Computed values

## cubic In2O3, Ru_{In} defect, charge +1, spin 1, on the In site with 6 O at a mean 2.18 Å, about Ci symmetry, nucleus: In with 6 O at 2.13 to 2.25 Å, 3.35 Å from the atom with the most spin, mean of 2 alike
r2SCAN on HSE06 geometries results
remark: the isotropic part lacks core polarization
indium-115 isotropic HFC constant: -10.8 MHz
b(¹¹⁵In) (A∥ = a + 2b): 0.63 MHz

## zinc-blende InP (F-43m), Si on In's site next to a vacancy of In, charge -1, spin 1/2, about C1 symmetry, nucleus: In with 4 P at 2.54 to 2.57 Å, 2.55 Å from the atom with the most spin
r2SCAN on HSE06 geometries results
remark: the isotropic part lacks core polarization; in a test radical the isotropic part was over 25% off the all-electron value
indium-115 isotropic HFC constant: -84.3 MHz
b(¹¹⁵In) (A∥ = a + 2b): 1.69 MHz